- Ge3Sn in Fm-3m: SevenNet-l3i5 (machine-learned potential) mean atomic volume 22 Å³/atom